DFT results

When the etch step (*O)2SiF2 + CF3(g) → (*O)SiF2(CF3) + *O• (CF3• breaking the Si-O back bond, from the Si side; once the site has reacted with 1 HF) on amorphous SiO$_{2}$ with 4.1×10¹⁴ F atoms/cm² (four-coordinate silicon site, initial bond distances 1.56 and 1.57 Å to fluorine, 1.60 and 1.60 Å to oxygen, 1.45 nm² cell) is calculated with r2SCAN+rVV10 (remark: one patch of a glass that a learned potential made; one site of one small amorphous model; the surface is metastable, as it has a lower form), the length of the new Si-C bond in the product is 1.91 Å.

When the reaction SiH3CH3(g) → SiH2CH3* + H* (dissociative adsorption; SiH2CH3 goes to the C atom and H to the Si atom) at two bonded surface atoms (bare Si and bare C) on (11$\bar{2}$0) surface of 4H-SiC with H adsorbed on the remaining sites (simulation cell of area 1.07 nm²) is calculated with r2SCAN+rVV10, the length of the new Si-C bond in the product is 1.92 Å and the length of the new H-Si bond in the product is 1.48 Å.

When the reaction SiH2(g) → SiH2* (addition to dangling bonds; one Si atom bonds to the bare site) at a bare C atom on otherwise H-terminated diamond(001)-(2×1) surface (H on an adjacent C, 1.01 nm² surface cell) is calculated with r2SCAN+rVV10, the length of the new Si-C bond in the product is 1.90 Å.